| Crystal | Symmetry | System | Method | Remark | Result |
|---|---|---|---|---|---|
| NaBiSSe | R3m | - | PET-OMAD-S (machine-learned potential) | - | enthalpy of formation -0.7 eV per atom |
| NbMo₅PtAl | Pmm2 | - | HSE06 | doubtful: it includes the strain energy of another functional's geometry | enthalpy of formation -0.2 eV per atom |
| hexagonal La₂O₃ | - | +1.5% [11̄00] uniaxial strain | r2SCAN+SOC | - | energy difference ΔE with respect to the unstrained lattice 0.970 meV/atom; uniaxial normal stress (compression negative) 1.248 GPa |
| InGa₄PAs₄ | R3m | under 2 GPa pressure | r²SCAN | - | theoretical E_g (direct) 0.690 eV |
| YNaOS | R3̄m | lattice parameters set to YAgOS values | r²SCAN | without LO-TO splitting | highest optical phonon frequency at Γ 529 cm^-1 |
| Cd2SSe | P-4m2 | +3% biaxial strain in the (110) plane | HSE06 | - | theoretical bandgap energy 1.6 eV |
| WAs₂ | C2/m | +2% [010] uniaxial strain | r²SCAN | without LO-TO splitting | highest optical phonon frequency at Γ 288 cm^-1 |
| tetragonal MoO₂ | - | +3.6% shear deformation between [110] and [001] | r²SCAN | - | magnetic moment per atom 0.7 μB/atom |